Q: What does vdW-DF2 give for the (110) surface plane of thallium gold iodide TlAuI6 (No. 12) (12.9 Å slab)?
A: The electron affinity χ is 5.17 eV.

Q: What does PBEsol give for the (110) surface of LiTlSe2 (I-42d) (6.3 Å film)?
A: The electron affinity χ is 4.45 eV.

Task: estimate the PBEsol+D3 result for a 2D sheet of Ga2InTe2Se (No. 8) (N = 2 layers).
Answer: electron affinity χ 3.92 eV

Q: What does HSE06 give for the Ge2Si3(001) surface (No. 15) (slab thickness 6.2 Å, H-passivated)?
A: The electron affinity χ is 2.79 eV.

Task: estimate the PBEsol result for the (001) surface plane of cesium gold selenide CsAuSe3 (No. 15) (10.6 Å slab).
Answer: electron affinity χ 3.49 eV

Task: estimate the WC result for the (100) surface plane of rubidium potassium technetium oxide Rb2KTcO4 (No. 82) (9.5 Å slab).
Answer: electron affinity χ 2.46 eV

Task: estimate the HSE06 result for the CuGe3As4(110) surface (No. 31) (10.4 Å slab).
Answer: electron affinity χ 4.47 eV

Task: estimate the LAK result for the (11-20) surface of In4GaAs5 (R3m) (4.2 Å film).
Answer: electron affinity χ 3.47 eV

Task: estimate the r²SCAN result for the (10-10) surface plane of potassium rhodium selenide KRhSe2 (No. 164) (9.9 Å slab).
Answer: electron affinity χ 3.72 eV

Q: What does rev-vdW-DF2 give for a 2D sheet of tin mercury selenide SnHgSe2 (No. 160) (N = 2 layers) (remark: doubtful)?
A: The electron affinity χ is 4.53 eV.

Task: estimate the r²SCAN result for the (110) surface plane of rubidium mercury oxide Rb2HgO2 (No. 139) (8.7 Å slab).
Answer: electron affinity χ 1.40 eV

Task: estimate the HISS result for the (11-20) surface of InSiO3 (P-31m) (9.5 Å film).
Answer: electron affinity χ 3.96 eV